{"compound": "intermetallic Ag8In3", "space_group": "C2/m", "system": "(1 0 0)-oriented surface, 13.5 Å thick", "method": "OFR2", "density of states within about 0.2 eV of the Fermi energy [states/eV per atom]": 0.339}
{"compound": "intermetallic SrCaAg3", "space_group": "Cmcm", "system": "(0 0 1)-oriented surface, 9.3 Å thick", "method": "r2SCAN+SOC", "density of states within about 0.2 eV of the Fermi energy [states/eV per atom]": 0.479}
{"compound": "intermetallic Ca2VIr3", "space_group": "P63/mmc", "system": "(10-10)-oriented surface, 14.2 Å thick", "method": "HSE", "density of states within about 0.2 eV of the Fermi energy [states/eV per atom]": 0.458}
{"compound": "MgIr4", "space_group": "I4/m", "system": "(110) surface, 8.6 Å film", "method": "HSE", "density of states within about 0.2 eV of the Fermi energy [states/eV per atom]": 0.509}
{"compound": "intermetallic YZnSn2", "system": "slab cut parallel to the (100) plane, t ≈ 9 Å, outermost Sn atoms replaced with In", "method": "r²SCAN", "density of states within about 0.2 eV of the Fermi energy [states/eV per atom]": 0.480}
{"compound": "intermetallic IrRhNi2Al4", "system": "slab cut parallel to the (11-20) plane, thickness ≈ 8 Å, indexed as {110} in the underlying cubic cell, Ag substituted for the outermost Al", "method": "HSE", "density of states within about 0.2 eV of the Fermi energy [states/eV per atom]": 0.315}
{"compound": "intermetallic Hf2IrCo2", "space_group": "P4/mbm", "method": "GGA-PBEsol", "density of states within about 0.2 eV of the Fermi energy [states/eV per atom]": 0.841}
{"compound": "perovskite YbVO3", "system": "(0 0 1)-oriented surface, 5.2 Å thick", "method": "GGA-PBEsol", "density of states within about 0.2 eV of the Fermi energy [states/eV per atom]": 0.913, "near-E_F spin polarization [%]": 94.81}
{"compound": "potassium osmium bromide K2OsBr6", "space_group": "C2/m", "system": "(1 1 0)-oriented surface, 17.6 Å thick", "method": "GGA-PBEsol", "density of states within about 0.2 eV of the Fermi energy [states/eV per atom]": 0.579, "near-E_F spin polarization [%]": -99.00, "largest local magnetic moment (spin contribution) [μB]": 1.270}
{"compound": "intermetallic LaCuIn3", "space_group": "I4mm", "system": "(1 0 0)-oriented surface, 6.8 Å thick", "method": "WC", "remark": "doubtful", "density of states within about 0.2 eV of the Fermi energy [states/eV per atom]": 0.587}
{"compound": "intermetallic Ti2MoAl", "system": "slab cut parallel to the (110) plane, t ≈ 14 Å, outermost Ti atoms replaced with Nb", "method": "HSE", "density of states within about 0.2 eV of the Fermi energy [states/eV per atom]": 0.515}
{"compound": "calcium gold tin nitride Ca4AuSnN2", "space_group": "Amm2", "system": "(0 1 0)-oriented surface, 3.5 Å thick", "method": "GGA-PBEsol", "remark": "doubtful: the cells may differ in a second way, such as a distortion that only some of them made, so their differences needn't come from the stated change", "density of states within about 0.2 eV of the Fermi energy [states/eV per atom]": 0.523}
{"compound": "intermetallic Ti5VGa6", "space_group": "Immm", "system": "(0 0 1)-oriented surface, 5.8 Å thick", "method": "HSE", "density of states within about 0.2 eV of the Fermi energy [states/eV per atom]": 0.530}
{"compound": "padmaite (PdBiSe)", "system": "(0 0 1)-oriented surface, 12.8 Å thick", "method": "MGGAC", "density of states within about 0.2 eV of the Fermi energy [states/eV per atom]": 0.347}
{"compound": "Y2Ni6B", "system": "(111) film, about 9 Å thick (on the ordered crystal's own axes)", "method": "DFT-LDA", "density of states within about 0.2 eV of the Fermi energy [states/eV per atom]": 0.542}
{"compound": "intermetallic Ti2Nb", "space_group": "I4/mmm", "system": "(0 0 1)-oriented surface, 4.4 Å thick", "method": "HISS", "density of states within about 0.2 eV of the Fermi energy [states/eV per atom]": 1.161}
{"compound": "intermetallic YZrBi", "space_group": "P4/nmm", "method": "r²SCAN", "density of states within about 0.2 eV of the Fermi energy [states/eV per atom]": 0.824}
{"compound": "Ca2Cr3O8", "space_group": "C2/m", "system": "(110) surface, 5.1 Å film", "method": "r²SCAN", "density of states within about 0.2 eV of the Fermi energy [states/eV per atom]": 0.352, "near-E_F spin polarization [%]": 100, "largest local magnetic moment (spin contribution) [μB]": 2.839}
{"compound": "Ir2O2F3", "system": "slab cut parallel to the (001) plane, thickness t ≈ 11 Å (ordered-cell indices), Br substitution at the outermost F sites", "method": "r²SCAN", "remark": "doubtful: the cells may be in different spin or electronic states, so their differences needn't come from the stated change", "density of states within about 0.2 eV of the Fermi energy [states/eV per atom]": 0.325}
{"compound": "Ag2Cu3In", "space_group": "Cm", "system": "(010) surface, 6.1 Å film", "method": "GGA-PBEsol", "density of states within about 0.2 eV of the Fermi energy [states/eV per atom]": 0.334}
{"compound": "intermetallic BaPtIn2", "space_group": "Cmcm", "system": "(0 0 1)-oriented surface, 12.0 Å thick", "method": "GGA-PBEsol", "density of states within about 0.2 eV of the Fermi energy [states/eV per atom]": 0.583}
{"compound": "hafnium niobium tin sulfide Hf2NbSnS8", "space_group": "P2/m", "system": "two-dimensional structure, thickness 1 layer", "method": "TM", "density of states within about 0.2 eV of the Fermi energy [states/eV per atom]": 0.287}
{"compound": "YZr4N4", "space_group": "I4/m", "system": "(001) surface, 6.8 Å film", "method": "GGA-PBEsol", "density of states within about 0.2 eV of the Fermi energy [states/eV per atom]": 0.403}
{"compound": "Ti3C2N", "space_group": "Immm", "system": "(010) surface, 8.5 Å film", "method": "GGA-PBEsol", "density of states within about 0.2 eV of the Fermi energy [states/eV per atom]": 0.220}